Compound; Space group; Case; Functional; Remark; Surface energy [J/m²]
tetragonal yttrium oxychloride(100) slab; P4/nmm; 3.9 Å thick film; MACE-MPA-0 (machine-learned potential); -; 0.35
Ga3PdRh2Sc3(10-10) slab; P-62m; 6.2 Å thick film; optB88-vdW; doubtful: it includes the strain energy of another functional's geometry; 1.75
cesium auride oxide (Cs3AuO); P6_3/mmc; (10-10) surface plane, 13.4 Å thick film; MACE-MPA-0 (machine-learned potential); -; 0.07
ScYN2(110) slab; I4_1/amd; 6.6 Å thick film; DFT-r2SCAN; -; 2.21
Pt2Co(001) slab; Cmcm; 3.8 Å thick film; DFT (LDA); doubtful: it includes the strain energy of another functional's geometry; 2.92
SnIn3(111) slab; Pm-3m; 10.8 Å thick film; DFT-PBEsol; -; 0.46
antifluorite dimagnesium carbide(110) slab; -; 15.3 Å thick film; PBEsol+D3(BJ); doubtful: it includes the strain energy of another functional's geometry; 1.89
GaPt2CaSi(100) slab; P4/nmm; 6.2 Å thick film; r²SCAN+D3(BJ)-ATM; -; 1.29
V2ZrCaO8(100) slab; I-4m2; 3.5 Å thick film; SG4; doubtful: it includes the strain energy of another functional's geometry; 0.56
NiPd5(10-10) slab; R32; 8.1 Å thick film; r²SCAN+rVV10; doubtful: it includes the strain energy of another functional's geometry; 2.04
Cu2Pd2Ba3(010) slab; C2/m; 8.7 Å thick film; DFT-PBEsol; -; 0.72
AlNiPt2Co2(010) slab; C2/m; 3.7 Å thick film; MACE-MPA-0 (machine-learned potential); -; 1.93